Simulation summary

crystal, symmetry, system, method, result
tetragonal Hf2 Sn1, "I4/mcm, tetragonal", on the lattice of Hf2Ge, DFT (r2SCAN), DOS within ~0.2 eV of EF 0.293 states/eV per atom; free-carrier plasma energy averaged over all directions 3.669 eV; basal-plane Drude plasma energy ħω_p 2.903 eV; c-axis unscreened plasma energy 4.850 eV; ρ × λ (directional average) 23.38 10⁻¹⁶ Ω m²; basal-plane resistivity scaling figure of merit (ρ0λ) 34.32 10⁻¹⁶ Ω m²
D019 WCo3, -, +3% biaxial strain in the (10-10) plane, DFT (r2SCAN), DOS within ~0.2 eV of EF 0.531 states/eV per atom; spin polarization ratio near the Fermi energy 3.83 %; largest atomic spin magnetic moment 1.000 Bohr magnetons; energy difference ΔE with respect to the unstrained lattice 30.25 meV atom⁻¹; average in-plane stress (σxx + σyy)/2 (tensile > 0) 13.69 GPa